Relaxed structures from a DFT study of CH3 adsorbed on Si-terminated tetragonal WSi2(112) precovered with 9.6 CO per nm²

They can include metastable forms and reference structures, such as a clean host or a free molecule. Learned potentials proposed many of the starting structures, and made any amorphous part.

A slab (C13H3O12Si60W24), relaxed in rev-vdW-DF2 with the first 48 atoms held:
112
Lattice="12.8777 0 0 -3.2607 9.6582 0 0 0 25" pbc="T T F"
Si 3.079 3.092 6
Si 9.518 3.092 6
Si -0.154 6.311 6
Si 6.285 6.311 6
Si 3.051 9.531 6
Si 9.49 9.531 6
Si 5.51 2.3 6.67
Si 11.949 2.3 6.67
Si 2.276 5.519 6.67
Si 8.715 5.519 6.67
Si -0.957 8.739 6.67
Si 5.482 8.739 6.67
W 1.479 1.485 7.322
W 7.918 1.485 7.322
W 4.685 4.705 7.322
W 11.124 4.705 7.322
W 1.451 7.924 7.322
W 7.89 7.924 7.322
Si 3.887 0.671 7.973
Si 10.326 0.671 7.973
Si 0.654 3.89 7.973
Si 7.093 3.89 7.973
Si 3.86 7.109 7.973
Si 10.299 7.109 7.973
Si 3.085 3.098 8.643
Si 9.524 3.098 8.643
Si -0.148 6.317 8.643
Si 6.29 6.317 8.643
Si 3.057 9.537 8.643
Si 9.496 9.537 8.643
W 5.493 2.283 9.294
W 11.932 2.283 9.294
W 2.26 5.503 9.294
W 8.699 5.503 9.294
W -0.973 8.722 9.294
W 5.465 8.722 9.294
Si 1.462 1.468 9.946
Si 7.901 1.468 9.946
Si 4.668 4.688 9.946
Si 11.107 4.688 9.946
Si 1.435 7.907 9.946
Si 7.874 7.907 9.946
Si 3.893 0.676 10.616
Si 10.332 0.676 10.616
Si 0.66 3.896 10.616
Si 7.099 3.896 10.616
Si 3.866 7.115 10.616
Si 10.304 7.115 10.616
W 9.515 3.042 11.323
W 3.11 3.105 11.337
W -0.189 6.328 11.323
W 6.288 6.308 11.291
W 3.015 9.544 11.307
W 9.501 9.511 11.304
Si 5.511 2.299 11.945
Si 8.723 5.412 11.93
Si 5.379 8.798 11.885
Si 11.978 2.243 11.966
Si 2.241 5.499 11.999
Si -0.971 8.772 11.96
Si 7.999 7.854 12.352
Si 4.777 4.732 12.553
Si 7.939 1.506 12.723
Si 11.089 4.656 12.735
Si 1.44 7.932 12.666
Si 1.394 1.395 12.97
W 10.325 0.576 13.239
W 0.632 3.905 13.23
W 3.846 7.145 13.248
W 7.11 3.94 13.349
W 10.353 7.1 13.334
W 3.946 0.725 13.387
Si -0.057 6.229 13.849
Si 6.193 7.521 13.834
Si 9.856 2.947 13.887
Si 3.004 3.133 13.868
Si 9.209 9.221 13.931
Si 3.051 9.524 13.859
Si 8.099 6.121 14.374
Si 5.578 2.455 14.714
Si -0.975 8.794 14.719
C 0.58 0.814 14.792
Si -0.67 2.245 14.855
Si 3.783 5.193 14.852
C 8.42 3.531 15.034
C 10.021 0.083 15.168
C 0.82 4.152 15.191
C 10.544 6.355 15.188
C 3.83 7.716 15.175
C 4.048 0.598 15.403
C 6.771 1.103 15.423
C 0.261 7.474 15.421
Si 6.034 4.943 15.552
O 1.482 0.27 15.73
O 8.438 3.554 16.244
C 7.457 6.193 16.224
O 0.976 4.323 16.348
O 10.671 5.952 16.276
O 3.932 7.934 16.324
O 6.692 9.461 16.295
O 7.406 0.934 16.406
O 0.967 7.286 16.368
C 5.426 3.387 16.496
O 4.173 0.514 16.559
C 11.596 2.591 16.606
H 11.252 3.626 16.727
C 3.127 5.399 16.691
H 10.774 1.919 16.881
H -0.441 2.416 17.294
O 7.719 6.715 17.259
O 5.098 3.053 17.593
O 3.143 5.408 17.829

A slab (C13H3O12Si60W24), relaxed in rev-vdW-DF2 with the first 48 atoms held:
112
Lattice="12.8777 0 0 -3.2607 9.6582 0 0 0 25" pbc="T T F"
Si 3.079 3.092 6
Si 9.518 3.092 6
Si -0.154 6.311 6
Si 6.285 6.311 6
Si 3.051 9.531 6
Si 9.49 9.531 6
Si 5.51 2.3 6.67
Si 11.949 2.3 6.67
Si 2.276 5.519 6.67
Si 8.715 5.519 6.67
Si -0.957 8.739 6.67
Si 5.482 8.739 6.67
W 1.479 1.485 7.322
W 7.918 1.485 7.322
W 4.685 4.705 7.322
W 11.124 4.705 7.322
W 1.451 7.924 7.322
W 7.89 7.924 7.322
Si 3.887 0.671 7.973
Si 10.326 0.671 7.973
Si 0.654 3.89 7.973
Si 7.093 3.89 7.973
Si 3.86 7.109 7.973
Si 10.299 7.109 7.973
Si 3.085 3.098 8.643
Si 9.524 3.098 8.643
Si -0.148 6.317 8.643
Si 6.29 6.317 8.643
Si 3.057 9.537 8.643
Si 9.496 9.537 8.643
W 5.493 2.283 9.294
W 11.932 2.283 9.294
W 2.26 5.503 9.294
W 8.699 5.503 9.294
W -0.973 8.722 9.294
W 5.465 8.722 9.294
Si 1.462 1.468 9.946
Si 7.901 1.468 9.946
Si 4.668 4.688 9.946
Si 11.107 4.688 9.946
Si 1.435 7.907 9.946
Si 7.874 7.907 9.946
Si 3.893 0.676 10.616
Si 10.332 0.676 10.616
Si 0.66 3.896 10.616
Si 7.099 3.896 10.616
Si 3.866 7.115 10.616
Si 10.304 7.115 10.616
W 9.502 3.05 11.329
W 3.107 3.104 11.342
W -0.177 6.309 11.305
W 6.302 6.321 11.305
W 3.011 9.547 11.32
W 9.494 9.523 11.261
Si 11.946 2.251 11.894
Si 8.709 5.436 11.92
Si -0.976 8.749 11.937
Si 5.386 8.8 11.88
Si 5.503 2.292 11.955
Si 2.246 5.497 11.994
Si 8.053 7.934 12.448
Si 4.78 4.738 12.55
Si 7.922 1.482 12.745
Si 11.094 4.67 12.694
Si 1.457 7.937 12.661
Si 1.327 1.349 12.937
W 0.615 3.861 13.228
W 3.855 7.146 13.245
W 10.348 0.594 13.256
W 10.372 7.11 13.302
W 3.86 0.759 13.418
W 7.11 3.928 13.377
Si -0.021 6.247 13.807
Si 6.21 7.558 13.842
Si 9.812 2.997 13.871
Si 2.968 3.176 13.861
Si 2.989 9.517 13.907
Si 9.371 9.408 14.21
Si 8.116 6.147 14.366
Si 12.1 2.162 14.586
Si 5.542 2.482 14.738
Si -1.005 8.743 14.67
Si 3.784 5.202 14.849
C 9.745 0.26 15.148
C 8.344 3.439 15.066
C 10.561 6.273 15.117
C 0.696 4.306 15.163
C 3.885 7.698 15.177
C 3.6 0.933 15.414
C 0.331 7.529 15.364
Si 6.043 4.994 15.548
C 6.486 1.037 15.603
C -2.49 9.253 15.922
O 10.695 5.815 16.184
C 7.458 6.254 16.21
O 9.48 0.103 16.267
O 8.38 3.356 16.27
O 0.765 4.532 16.312
O 1.067 7.393 16.295
O 4.014 7.875 16.33
C 11.961 2.197 16.47
C 5.444 3.467 16.534
O 3.457 1.038 16.569
O 6.801 0.747 16.701
C 3.108 5.387 16.681
H 11.447 1.306 16.845
H 11.39 3.089 16.773
H 0.073 2.248 16.942
O -2.614 9.249 17.104
O 7.707 6.813 17.231
O 5.157 3.126 17.636
O 3.079 5.341 17.817

A slab (C13H3O12Si60W24), relaxed in rev-vdW-DF2 with the first 48 atoms held:
112
Lattice="12.8777 0 0 -3.2607 9.6582 0 0 0 25" pbc="T T F"
Si 3.079 3.092 6
Si 9.518 3.092 6
Si -0.154 6.311 6
Si 6.285 6.311 6
Si 3.051 9.531 6
Si 9.49 9.531 6
Si 5.51 2.3 6.67
Si 11.949 2.3 6.67
Si 2.276 5.519 6.67
Si 8.715 5.519 6.67
Si -0.957 8.739 6.67
Si 5.482 8.739 6.67
W 1.479 1.485 7.322
W 7.918 1.485 7.322
W 4.685 4.705 7.322
W 11.124 4.705 7.322
W 1.451 7.924 7.322
W 7.89 7.924 7.322
Si 3.887 0.671 7.973
Si 10.326 0.671 7.973
Si 0.654 3.89 7.973
Si 7.093 3.89 7.973
Si 3.86 7.109 7.973
Si 10.299 7.109 7.973
Si 3.085 3.098 8.643
Si 9.524 3.098 8.643
Si -0.148 6.317 8.643
Si 6.29 6.317 8.643
Si 3.057 9.537 8.643
Si 9.496 9.537 8.643
W 5.493 2.283 9.294
W 11.932 2.283 9.294
W 2.26 5.503 9.294
W 8.699 5.503 9.294
W -0.973 8.722 9.294
W 5.465 8.722 9.294
Si 1.462 1.468 9.946
Si 7.901 1.468 9.946
Si 4.668 4.688 9.946
Si 11.107 4.688 9.946
Si 1.435 7.907 9.946
Si 7.874 7.907 9.946
Si 3.893 0.676 10.616
Si 10.332 0.676 10.616
Si 0.66 3.896 10.616
Si 7.099 3.896 10.616
Si 3.866 7.115 10.616
Si 10.304 7.115 10.616
W 9.487 9.529 11.236
W 3.077 3.104 11.326
W 9.504 3.057 11.323
W -0.165 6.302 11.33
W 6.294 6.305 11.309
W 3.033 9.508 11.297
Si 8.802 5.434 11.822
Si 5.493 2.267 11.877
Si 11.961 2.281 11.929
Si 2.246 5.524 11.917
Si -1.013 8.74 11.926
Si 5.43 8.735 11.918
Si 7.902 8.109 12.436
Si 4.7 4.761 12.597
Si 7.909 1.444 12.721
Si 11.117 4.705 12.73
Si 1.428 7.928 12.721
Si 1.319 1.341 12.91
W 10.358 0.721 13.309
W 10.248 7.116 13.277
W 3.828 0.684 13.356
W 0.704 3.915 13.398
W 7.073 3.89 13.401
W 3.889 7.172 13.399
Si 6.284 0.012 13.847
Si 3.167 3.155 13.817
Si 7.71 6.259 13.803
Si 9.537 3.179 13.877
Si -0.189 6.233 13.874
Si 9.485 9.418 14.158
Si 6.167 8.041 14.431
Si 5.509 2.292 14.534
Si -0.666 8.378 14.644
Si 12.022 2.162 14.663
Si 2.511 5.466 14.683
Si 5.37 5.557 14.889
C 9.528 0.823 15.139
C 3.2 1.096 15.21
C 9.791 6.745 15.208
C 3.568 7.953 15.227
C 7.627 3.831 15.335
C 0.856 3.571 15.383
C 10.821 3.421 15.509
C 12.604 0.69 15.89
C 3.924 4.753 15.957
C 6.159 7.037 16.133
O 9.071 0.918 16.212
C 5.881 1.64 16.229
O 2.85 1.373 16.294
C 1.55 6.171 16.253
O 9.512 6.628 16.332
O 3.428 8.207 16.372
O 0.942 3.45 16.544
O 7.846 3.863 16.48
O 10.729 4.072 16.493
C -0.745 8.263 16.532
H -0.937 7.223 16.823
O 3.896 4.263 17.048
H 0.207 8.589 16.973
H -1.542 8.889 16.953
O -0.183 0.547 17.069
O 5.867 1.327 17.336
O 6.508 7.063 17.264
O 1.413 6.147 17.393

A slab (C12O12Si60W24), relaxed in rev-vdW-DF2 with the first 48 atoms held:
108
Lattice="12.8777 0 0 -3.2607 9.6582 0 0 0 25" pbc="T T F"
Si 3.079 3.092 6
Si 9.518 3.092 6
Si -0.154 6.311 6
Si 6.285 6.311 6
Si 3.051 9.531 6
Si 9.49 9.531 6
Si 5.51 2.3 6.67
Si 11.949 2.3 6.67
Si 2.276 5.519 6.67
Si 8.715 5.519 6.67
Si -0.957 8.739 6.67
Si 5.482 8.739 6.67
W 1.479 1.485 7.322
W 7.918 1.485 7.322
W 4.685 4.705 7.322
W 11.124 4.705 7.322
W 1.451 7.924 7.322
W 7.89 7.924 7.322
Si 3.887 0.671 7.973
Si 10.326 0.671 7.973
Si 0.654 3.89 7.973
Si 7.093 3.89 7.973
Si 3.86 7.109 7.973
Si 10.299 7.109 7.973
Si 3.085 3.098 8.643
Si 9.524 3.098 8.643
Si -0.148 6.317 8.643
Si 6.29 6.317 8.643
Si 3.057 9.537 8.643
Si 9.496 9.537 8.643
W 5.493 2.283 9.294
W 11.932 2.283 9.294
W 2.26 5.503 9.294
W 8.699 5.503 9.294
W -0.973 8.722 9.294
W 5.465 8.722 9.294
Si 1.462 1.468 9.946
Si 7.901 1.468 9.946
Si 4.668 4.688 9.946
Si 11.107 4.688 9.946
Si 1.435 7.907 9.946
Si 7.874 7.907 9.946
Si 3.893 0.676 10.616
Si 10.332 0.676 10.616
Si 0.66 3.896 10.616
Si 7.099 3.896 10.616
Si 3.866 7.115 10.616
Si 10.304 7.115 10.616
W 9.516 3.042 11.323
W 3.119 3.107 11.325
W -0.189 6.331 11.317
W 6.288 6.314 11.287
W 3.011 9.548 11.307
W 9.507 9.511 11.308
Si 5.513 2.301 11.949
Si 8.73 5.4 11.942
Si 5.371 8.795 11.881
Si 11.975 2.227 12.018
Si 2.249 5.501 11.997
Si -0.974 8.775 11.964
Si 8.002 7.849 12.357
Si 4.783 4.735 12.553
Si 7.949 1.525 12.728
Si 11.089 4.658 12.707
Si 1.442 7.933 12.665
Si 1.371 1.408 12.999
W 10.302 0.544 13.214
W 0.655 3.919 13.196
W 3.846 7.144 13.249
W 7.109 3.933 13.327
W 10.349 7.107 13.335
W 3.932 0.729 13.387
Si -0.062 6.229 13.841
Si 3.046 9.516 13.847
Si 3.005 3.139 13.854
Si 6.194 7.589 13.856
Si 9.2 9.24 13.936
Si 10.047 2.904 14.017
Si 8.076 6.122 14.353
Si 5.581 2.456 14.702
Si -0.998 8.801 14.717
C 0.554 0.833 14.824
Si 3.784 5.181 14.846
Si -0.65 2.334 14.962
C 8.47 3.481 14.994
C 10.045 0.268 15.196
C 0.735 4.113 15.187
C 10.546 6.298 15.169
C 3.847 7.697 15.182
C 4.038 0.604 15.402
C 6.757 1.096 15.416
C 0.253 7.484 15.41
Si 6.047 4.93 15.546
O 1.467 0.281 15.739
O 8.432 3.51 16.205
O 10.679 5.852 16.238
C 7.46 6.2 16.208
O 10.036 0.132 16.349
O 0.9 4.303 16.346
O 3.953 7.915 16.33
O 7.358 0.901 16.415
O 0.955 7.292 16.359
C 5.431 3.381 16.498
O 4.16 0.518 16.558
C 3.078 5.367 16.672
O 7.72 6.744 17.232
O 5.105 3.042 17.591
O 3.087 5.379 17.81
